With r2SCAN+rVV10, we obtain for the reaction OH* + benzotriazole → C6H4N3* + H2O on amorphous Al2O3 with 7.2 OH per nm² (1.11 nm² cell) (remark: this method missed its lab check on barriers; a higher saddle may lie on the way; one patch of a glass that a learned potential made; other bonds change too; the slab has a lower form) a TS energy relative to separated reactants of -1.02 eV.
With optB88-vdW//r2SCAN+rVV10, we obtain for the reaction MoOCl4 → MoOCl3* + Cl* at a full inhibitor layer of aniline (bound by aniline → C6H6N* + ½ H2; 2.0 per nm²), less one molecule per cell, on clean W(110) (1.48 nm² cell) (remark: not checked against measurements) a TS energy relative to separated reactants of -6.03 eV, an ETS − EIS, with the adsorbed state as initial state (IS) of 0.15 eV and an energy of the adsorbed products relative to the separated reactants of -6.58 eV.
With rev-vdW-DF2 on r2SCAN+rVV10 geometries, we obtain for the reaction Si-O + HF → Si-F + H-O of one molecule with one Si-O bond in normal-density amorphous SiO2 generated by bond switching (at one 1.63 Å bond picked as typical, with the attacked Si bonded to 4 O, and the leaving O to 2 Si at an angle of 130° to the bond) (remark: barely checked against measurements; the glass is a bond-switching model; probably about 0.2 eV too low, to judge by coupled cluster on molecules) a saddle-point energy (isolated molecule + pristine glass taken as zero) of 1.02 eV and a ΔE‡ relative to the molecule's lowest minimum beside the bond of 1.41 eV.
With HSE06-D3(BJ)//r2SCAN+rVV10, we obtain for the reaction O-[C3H9Si]* + Hf(OtBu)4 → O-Hf(OtBu)3* + [C3H9Si]OtBu (Hf(OtBu)4 = tetrakis(tert-butoxo)hafnium) at a full inhibitor layer of (dimethylamino)trimethylsilane (bound by SiMe3(NMe2) + H* → SiC3H9* + C2H7N; 2.5 per nm²) on amorphous HfO2 with 6.7 OH/nm² (1.19 nm² cell) (remark: not checked against measurements; one patch of a glass that a learned potential made) a TS energy relative to separated reactants of 1.18 eV, an energy of the adsorbed products relative to the separated reactants of -0.38 eV and a reaction energy to the fully separated products, referenced to the separated reactants of -0.41 eV.
Calculations on the reaction Ru(tmm)(CO)3 → Ru(tmm)(CO)2* + CO (Ru(tmm)(CO)3 = tricarbonyl(trimethylenemethane)ruthenium) at a full inhibitor layer of butanal (bound by butanal → C4H8O*; 0.9 per nm²) on amorphous Si3N4 with 4.3 NH2 and 4.3 NH per nm² (1.16 nm² cell) with r2SCAN+rVV10 (remark: not checked against measurements; an unconfirmed saddle; its edge-sharing tetrahedra may be unusually reactive; one patch of a glass that a learned potential made; the slab has a lower form) yield a TS energy relative to separated reactants of 0.93 eV, an ETS − EIS, with the adsorbed state as initial state (IS) of 1.68 eV and a change in transition-state energy on inhibition, inhibited minus uninhibited, most favourable site on each surface of 0.01 eV.
Calculations on the reaction Ru(EtCp)(NC4H4) → Ru(EtCp)* + NC4H4* (Ru(EtCp)(NC4H4) = (ethylcyclopentadienyl)(pyrrolyl)ruthenium) at a full inhibitor layer of butanethiol (bound by BuSH → C4H9S* + ½ H2; 5.7 per nm²), less one molecule per cell, on clean Ru(0001) (1.57 nm² cell) with optB88-vdW//r2SCAN+rVV10 (remark: not checked against measurements; an unconfirmed saddle; the inhibitors move aside, over an unknown barrier; the top may be a constrained point on the way into the layer) yield a TS energy relative to separated reactants of 1.80 eV, an ETS − EIS, with the adsorbed state as initial state (IS) of 2.68 eV and a change in transition-state energy on inhibition, inhibited minus uninhibited, most favourable site on each surface of 4.95 eV.
Calculations on the reaction HfCp(NMe2)3 → C11H22HfN3* + H* (by C-H scission; HfCp(NMe2)3 = (cyclopentadienyl)tris(dimethylamido)hafnium) at a full inhibitor layer of methanesulfonic acid (bound by MeSO3H → CH3SO3* + ½ H2; 5.4 per nm²), less one molecule per cell, on clean Cu(111) (1.48 nm² cell) with rev-vdW-DF2//r2SCAN+rVV10 (remark: not checked against measurements; an unconfirmed saddle; the inhibitors move aside, over an unknown barrier; the reference layer relaxed to a lower form) yield a TS energy relative to separated reactants of 0.05 eV, an ETS − EIS, with the adsorbed state as initial state (IS) of 0.78 eV and a change in transition-state energy on inhibition, inhibited minus uninhibited, most favourable site on each surface of 0.39 eV.